| crystal | symmetry | system | functional | remark | binding energy (isolated defects minus complex) for Fermi level at the host's own trapped hole's level [eV] |
|---|---|---|---|---|---|
| HfO2 | Pca21 | Mg-Si pair (MgHf–SiHf) | HSE06 hybrid DFT | the host may rearrange around Mg_Hf–Si_Hf(0); the host may rearrange around Mg_Hf(+1) | 0.53 |